1. amorphous In-Ga-Zn oxide (In:Ga:Zn = 1:3:2), O atom (bonded to 2 Ga and 1 Zn; 3.26 Å from the defect) at interstitial H (charge -1; as H on metal; nearest metals Zn at 1.7 Å, Zn at 1.7 Å, Ga at 2.6 Å, Ga at 3.0 Å and Zn at 3.6 Å): HSE06 on r²SCAN geometries (remark: such values missed their lab check; a learned potential made the glass; usually not the lowest form at this charge) quadrupole coupling C_Q of ¹⁷O -3.89 MHz
2. a shorted capacitor of polar (Pca21) Hf0.5Zr0.5O2 (001) between Ti-ended TiN(111) electrodes, 8 cation planes thick, ordered alloy, rock-salt TiN strained to fit the film, abrupt single-domain model, polarization counted from cubic fluorite, with V in place of all the outermost cations and 1/2 O added for each outermost cation at its top interface, polarized toward the top interface: RPBE on r²SCAN+rVV10 geometries (remark: not checked against measurements; sensitive to spin) out-of-plane electric field in the film (negative if it opposes the polarization) 4.7 MV/cm
3. Ir(111) with no preadsorbed species, band of the Ir-F stretch of F bonded to Ir (one mode per cell) at the reacting site before the step F* + SiF3* → SiF4 (earlier: SiF4 dissociates at its bond to F), cell area 1.0 nm²: rev-vdW-DF2 (remark: not checked against measurements) infrared intensity (per cell, field normal to the surface) 15 km/mol
4. reaction Ru(chd)(CO)3* → Ru(cyclo[CH2CHCHCHCHCH])(CO)3* + H* on Al-terminated RuAl(100) precovered with 16.1 H per nm², 1.61 nm² cell, chd: 1,3-cyclohexadiene: optB88-vdW//rev-vdW-DF2 (remark: the same calculation in rev-vdW-DF2 missed its lab check on clean surfaces' barriers; it binds differently on the clean surface) energy of the transition state less that on the clean surface, both relative to the gas -0.31 eV
5. TiN(111), with a full layer of O in the places of the next N, and H on one O in three, C atom (in C6H18HfN3; bonded to 3 H and N; one of 6 alike) of the adsorbed product of the step O-H* + Hf(NMe2)4 → O-Hf(NMe2)3* + HNMe2, coverage 1.08 per nm²: PBEsol ΔSCF on r²SCAN+rVV10 geometries (remark: not checked against measurements; an idealized termination; the product may have lower forms; the hole is probably overscreened in this small cell) core-level C 1s binding-energy shift (relative to C bonded to 3 H and N in gaseous Hf(NMe2)4, a mean over 8 such atoms, after adding the adsorbate-free surface's work function) -1.14 eV
6. 3/4-ML F-covered GaN(0001) (ML = one F per top Ga) after uptake of 1.0 HF per nm², 1.05 nm² surface cell: rev-vdW-DF2//r²SCAN+rVV10 (remark: the polar slab has an unscreened field) shift of the vacuum level from the unmodified surface (against the potential deep in the slab) -0.62 eV
7. F–Si(111) (one Si–F bond per top-layer atom), Cl atom (in BCl2; bonded to B; one of 2 alike) of reacted BCl3 (split into BCl2F (with F from the slab, with no bond to the surface) and Cl (on Si)), 0.87 nm⁻² coverage: r²SCAN+rVV10 (remark: an idealized termination; other products may be lower) bond length Cl-B 1.74 Å, height above the adsorbate-free surface's top heavy atom 2.7 Å
8. free-standing 6-cation-layer film of hexagonal P-3m1 La2O3 with (01-11) faces, 1 O removed per face with 2 Cl added for each, per 55 Å² cell, 2×1 periodicity, orientation indexed to a = 3.9 Å, b = 3.9 Å, c = 6.1 Å: r²SCAN+rVV10 (remark: not checked against measurements; the k-mesh can miss a band edge) electron affinity (from the bulk band edge, mean of both faces) 3.15 eV
9. Br elimination from adsorbed SiBr2CH3 to adsorbed SiBrCH3 on Si-terminated ZrSi2(021) (lattice axes c < a < b): harmonic transition-state theory on rev-vdW-DF2 (remark: this method missed its lab check on barriers; the saddle has no imaginary mode on a rigid slab; further bonds break past the saddle) log10 of the forward rate constant in s⁻¹ (200 °C) 10.3, log10 of the forward rate constant in s⁻¹ (300 °C) 10.8, log10 of the forward rate constant in s⁻¹ (400 °C) 11.1, log10 of the backward rate constant in s⁻¹ (300 °C, per site at unit coverages) 4.5
10. amorphous Si2N2O with 1.7 NH2, 3.4 OH and 3.4 NH per nm², reaction NH2* + H2S → SH* + NH3 (surface group's replacement), 1.18 nm² supercell: rev-vdW-DF2//r²SCAN+rVV10 (remark: not checked against measurements; its edge-sharing tetrahedra may be unusually reactive; one patch of a glass that a learned potential made; the by-product is still bonded) reaction energy (from the separated reactants to the adsorbed products, before desorption) -0.13 eV, desorption energy of the gaseous product 0.11 eV
11. alpha-BeO, point defect Au_i: DD-RSH-CAM (remark: this charge state isn't settled) distance from the Au atom to its nearest neighbour, Be (charge -2) 2.04 Å, distance from the Au atom to its nearest neighbour, Be (charge -3) 2.01 Å, distance from the Au atom to its nearest neighbour, Be (charge -5) 2.02 Å
12. amorphous oxide with a metal composition of In:Ga:Zn = 10:1:1, O atom (bonded to 4 In; 2.90 Å from the defect) at an O vacancy (charge 0; the missing O was bonded to 3 In and 1 Ga; nearest metals Ga at 1.7 Å, In at 1.9 Å, In at 2.4 Å, In at 2.9 Å and In at 3.5 Å): LAK on r²SCAN geometries (remark: such values missed their lab check; a learned potential made the glass) quadrupole coupling C_Q of ¹⁷O 2.00 MHz
13. amorphous oxide with a metal composition of In:Ga:Zn = 1:2:1, Ga atom (bonded to 4 O; to 5 O without the defect; 2.38 Å from the defect) at an O vacancy (charge 0; the missing O was bonded to 2 Ga and 2 Zn; nearest metals Ga at 1.3 Å, Zn at 1.8 Å, Zn at 2.0 Å, Ga at 2.4 Å and Ga at 3.2 Å): LAK on r²SCAN geometries (remark: such values missed their lab check; a learned potential made the glass; includes a lasting rearrangement of the glass) quadrupole coupling C_Q of ⁷¹Ga 27.0 MHz
14. OH⁻-mediated Al–O bond scission in the Al2O3 model cluster AlCl2(H2O)-OAl(OH)2(H2O) in water, 3 extra explicit H2O, [etchant] = 1 M, hydrolysis pathway: ωB97M-V/SMD//B3LYP-D4 (remark: this method missed its lab check; the metal has fewer neighbors than in many solids, so may react far more easily than its film; the metal may hold too few waters; ωB97M-V's barriers on metals are below measured ones; forms with a further bridge, which can be much lower, were left out) gas-phase electronic part of the Gibbs energy barrier at 25 °C -21.3 kJ/mol, continuum solvation part of the Gibbs energy barrier at 25 °C 59.9 kJ/mol, zero-point part of the Gibbs energy barrier at 25 °C -6.8 kJ/mol, thermal enthalpy part of the Gibbs energy barrier at 25 °C -0.3 kJ/mol, entropic (-TΔS) part of the Gibbs energy barrier at 25 °C -1.7 kJ/mol
15. OH-terminated anatase TiO2(001) with 4.7 terminal OH groups per nm², reaction OH* + H2S → SH* + H2O (surface group's replacement), 1.28 nm² surface cell: r²SCAN+rVV10 (remark: not checked against measurements) adsorption energy before reaction (negative if bound) -0.46 eV, reaction energy (from the separated reactants to the separated products) 0.62 eV, reaction energy (from the separated reactants to the separated products, at the best site found) 0.46 eV, reaction energy (from the separated reactants to the adsorbed products, before desorption) -0.03 eV, desorption energy of the gaseous product 0.65 eV
16. unsupported (101) nanosheet comprising 8 cationic layers of orthorhombic Pca21-Hf0.5Zr0.5O2, P ∥ c, alternating Hf/Zr planes, 1 NH3(ads)/37 Å² on each face: r²SCAN+rVV10 (remark: not checked against measurements; includes the effect of the field from its faces' net charge; it may have no barrier to the lower form; only metastable) excess energy per surface area (mean of both faces, relative to the crystal and free NH3 at 0 K) 1.444 J/m², energy relative to the bulk monoclinic (P21/c) phase and free NH3 at 0 K 453.3 meV per cation, energy above the lowest structure found for this film 25 meV per cation
17. the reaction CH3N(CH2)CH3* → CH3N(CH2)CH2* + H* on Al-terminated NiAl(100): r²SCAN+rVV10//rev-vdW-DF2 (remark: the same calculation in rev-vdW-DF2 missed its lab check) activation barrier from the adsorbed reactant 1.12 eV
18. α-cristobalite SiO2(101) surface with 4.9 single silanol groups per nm², band of the Hf-O stretch of OH bonded to Hf (mixed with the bend of OH bonded to Hf; the 3rd highest in wavenumber of 3 such; 2 modes per cell) at the reacting site before the step Hf-O-H* + TiCl4 → Hf-O-TiCl3* + HCl (earlier: HfCl4 binds at O-H and loses Cl as HCl, then H2O replaces the grafted group's Cl with OH, releasing HCl (three times)), cell area 1.6 nm²: rev-vdW-DF2 (remark: such values missed their lab check in r2SCAN+rVV10) harmonic wavenumber (intensity-weighted mean) 531 cm-1
19. bare (111)-oriented nickel surface, ordered monolayer of the amine C18H39N (R-NH2 → RNH2*, R = octadecyl), surface density 3.85 molecules per nm², 1 in each cell: optB88-vdW on rev-vdW-DF2 geometries (remark: this kind of calculation missed its lab check; such changes were mostly too negative; noisy by about 0.05 eV) change in work function on coating -2.76 eV
20. interstitial hydrogen near the interface between GeO2 and Ge(110), on the a-GeO2 side, 4.8 Å from interface 2, bonds to O: 1 at charge +1, 1 at charge -1: TASK (remark: one site in one model; shallow levels aren't counted; its depth differs with its charge) stable charge across the gap of Ge 1 e
21. zircon (ZrSiO4), point defect P_Si, charge -1, Cs symmetry, atom: the defect's P, with 3 O and 1 Si as neighbours: r2SCAN meta-GGA single-atom (Einstein) wavenumber (stiffest axis, with all other atoms held) 727 cm-1, single-atom (Einstein) wavenumber (middle axis, with all other atoms held) 584 cm-1, single-atom (Einstein) wavenumber (softest axis, with all other atoms held) 565 cm-1
22. amorphous HfO2 with a surface fluorine density of 6.7 nm⁻², C atom (bonded to 2 H, O and C) of intact adsorbed EtOH, 0.84 nm⁻² coverage: r²SCAN ΔSCF on r²SCAN+rVV10 geometries (remark: its lab check passed, but had no case like this; one small patch, and a learned potential made the glass; the surface is metastable, as it has a lower form; a bond of the surface opens) core-level C 1s binding energy (from the vacuum level of the adsorbate-free surface, calibrated to one measured line) 292.56 eV
23. zinc-blende GaP (F-43m), Mg_Ga-Cd_Ga associate, global-minimum configuration found for each charge state: DD-r²SCAN (remark: not checked against measurements) relaxation volume (charge -1, Fermi level at the valence band top) 16.2 Å³, relaxation volume (charge -1, Fermi level at the conduction band bottom) 19.0 Å³, slope of the formation energy with tensile biaxial strain in the (001) plane (charge -1, Fermi level at the valence band top, minimum over orientations) -129 meV/%, slope of the formation energy with tensile biaxial strain in the (001) plane (charge -1, Fermi level at the valence band top, maximum over orientations) -57 meV/%, slope of the formation energy with tensile strain under uniaxial stress along [110] (charge -1, Fermi level at the valence band top, minimum over orientations) -73 meV/%, slope of the formation energy with tensile strain under uniaxial stress along [110] (charge -1, Fermi level at the valence band top, maximum over orientations) 17 meV/%
24. O2 adsorbed on Rh(211) precovered with 5.6 Cl per nm², 1.07 nm² cell: r²SCAN+rVV10//rev-vdW-DF2 (remark: the same calculation in rev-vdW-DF2 missed its lab check on clean surfaces; an adsorbed state may be short-lived; it may split as it lands; the slab's lower magnetic state isn't used) change in adsorption energy from the clean surface (positive if weaker) 1.04 eV